Calculated properties

With LAK on r2SCAN geometries, we obtain for an O atom (bonded to 1 In, 1 Ga and 1 Zn; 3.21 Å from the defect) at interstitial H (charge +1; as a hydroxyl; nearest metals Zn at 2.4 Å, Ga at 2.6 Å, Ga at 2.6 Å, In at 3.1 Å and Zn at 3.2 Å) in low-density amorphous InGaZnO4 (5.53 g/cm³) (remark: such values missed their lab check; a learned potential made the glass) a quadrupole coupling C_Q of ¹⁷O of 5.52 MHz.